Crystal	System	Method	Shortest Ba-N bond length (center to ligand) [Å]	Maximum centre–ligand Ba–N bond distance [Å]	IAO net atomic charge on the central barium atom [e]	net Bader charge on the Ba center [e]
gaseous Ba(nacnac)2	nacnac: N,N'-dimethyl-2,4-pentanediiminato	PBE0-D3(BJ)	2.589	2.664	1.87	1.58